DFT results

first intermediate in the aqueous cleavage of the Si-N bond of Si(NH2)2F-NHSiH3 (a cluster model of silicon nitride) by acid hydrolysis with H3O⁺, 2 further explicit waters, etchant at 1 mol/L, associative path; at this point: adduct / ωB97M-V/SMD//B3LYP-D4 / Si-N Wiberg bond order (bond to the leaving group) 0.80 / intrinsic atomic orbital charge on the central Si 1.83 e / intrinsic atomic orbital charge on the leaving N -1.19 e / Si-O Wiberg bond order (new bond) 0.41
first transition state in the aqueous cleavage of the Si-N bond of Si(NH2)-NH at a corner of the cage Si4(NH)6, whose other corners bear H (a cluster model of silicon nitride) by water (helped by H3PO4), 3 further explicit waters, etchant at 1 mol/L, associative path; at this point: Si-O forms / ωB97M-V/SMD//B3LYP-D4 / Si-N Wiberg bond order (bond to the leaving group) 0.58 / intrinsic atomic orbital charge on the central Si 1.72 e / intrinsic atomic orbital charge on the leaving N -0.97 e / Si-O Wiberg bond order (forming bond) 0.11
the first transition state in the aqueous cleavage of the Si-N bond of Si(OH)3-NHSi(CH3)3 (a cluster model of SiCN) by F⁻, 3 further explicit waters, etchant at 1 mol/L, associative path; at this point: Si-F forms / ωB97M-V/SMD//B3LYP-D4 / Si-N Wiberg bond order (bond to the leaving group) 0.73 / intrinsic atomic orbital charge on the central Si 1.85 e / intrinsic atomic orbital charge on the leaving N -1.16 e / Si-F Wiberg bond order (forming bond) 0.24
the third transition state in the aqueous cleavage of the Si-N bond of Si(OSi(OH)3)(OH)2-NHSiH3 (a cluster model of nitride with silica on it) by OH⁻, 3 further explicit waters, etchant at 1 mol/L, associative path; at this point: Si-N breaks / ωB97M-V/SMD//B3LYP-D4 / Si-N Wiberg bond order (bond to the leaving group) 0.22 / intrinsic atomic orbital charge on the central Si 1.89 e / intrinsic atomic orbital charge on the leaving N -0.96 e
fourth transition state in the aqueous cleavage of the Si-N bond of SiF3-NHSi(OH)3 (a cluster model of silicon nitride) by HF with H3O⁺, 3 further explicit waters, etchant at 1 mol/L, its parts already together, associative path; at this point: Si-N breaks and H transfer / ωB97M-V/SMD//B3LYP-D4 / Si-N Wiberg bond order (bond to the leaving group) 0.05 / intrinsic atomic orbital charge on the central Si 2.05 e / intrinsic atomic orbital charge on the leaving N -1.04 e
intermediate in the aqueous cleavage of the Si-N bond of Si(CH3)(OH)2-NHSiH3 (a cluster model of SiCN) by water, 3 further explicit waters, in pure water, associative path; at this point: adduct / ωB97M-V/SMD//B3LYP-D4 / Si-N Wiberg bond order (bond to the leaving group) 0.41 / intrinsic atomic orbital charge on the central Si 1.75 e / intrinsic atomic orbital charge on the leaving N -0.93 e
sixth transition state in the aqueous cleavage of the Si-N bond of Si(NH2)2F-NHSiH3 (a cluster model of silicon nitride) by H3PO4, 4 further explicit waters, etchant at 1 mol/L, associative path; at this point: Si-N breaks / ωB97M-V/SMD//B3LYP-D4 / Si-N Wiberg bond order (bond to the leaving group) 0.07 / intrinsic atomic orbital charge on the central Si 1.88 e / intrinsic atomic orbital charge on the leaving N -1.02 e
fourth transition state in the aqueous cleavage of the Si-N bond of SiF3-NHSiH3 (a cluster model of silicon nitride) by OH⁻ with N(CH3)4⁺, 3 further explicit waters, etchant at 1 mol/L, its parts already together, associative path; at this point: Si-N breaks / ωB97M-V/SMD//B3LYP-D4 / Si-N Wiberg bond order (bond to the leaving group) 0.26 / intrinsic atomic orbital charge on the central Si 1.96 e / intrinsic atomic orbital charge on the leaving N -0.96 e
third transition state in the aqueous cleavage of the Si-N bond of Si(NH2)2(OH)-NHSiH3 (a cluster model of silicon nitride) by water (helped by ethylenediamine), 3 further explicit waters, etchant at 1 mol/L, associative path; at this point: 2 H transfers / ωB97M-V/SMD//B3LYP-D4 / Si-N Wiberg bond order (bond to the leaving group) 0.52 / intrinsic atomic orbital charge on the central Si 1.76 e / intrinsic atomic orbital charge on the leaving N -1.04 e
TS3 of the aqueous Si(NHSiH₃)₃-NH₂ + H₃PO₄ reaction (Si–N cleavage, cluster model of SiN_x), 3 further explicit waters, etchant at 1 mol/L, associative path; at this point: Si-N breaks / ωB97M-V/SMD//B3LYP-D4 / Si-N Wiberg bond order (bond to the leaving group) 0.10 / intrinsic atomic orbital charge on the central Si 1.79 e / intrinsic atomic orbital charge on the leaving N -0.85 e
third transition state in the aqueous cleavage of the Si-N bond of Si(OSiH3)2(NH2)-NHSiH3 (a cluster model of silicon oxynitride) by acid hydrolysis with H3O⁺, 3 further explicit waters, etchant at 1 mol/L, associative path; at this point: H transfer / ωB97M-V/SMD//B3LYP-D4 / Si-N Wiberg bond order (bond to the leaving group) 0.62 / intrinsic atomic orbital charge on the central Si 1.82 e / intrinsic atomic orbital charge on the leaving N -1.07 e
fourth transition state in the aqueous cleavage of the Si-N bond of Si(NH2)2F-NHSiH3 (a cluster model of silicon nitride) by HF2⁻, 2 further explicit waters, etchant at 1 mol/L, associative path; at this point: H transfer / ωB97M-V/SMD//B3LYP-D4 / Si-N Wiberg bond order (bond to the leaving group) 0.50 / intrinsic atomic orbital charge on the central Si 1.86 e / intrinsic atomic orbital charge on the leaving N -1.03 e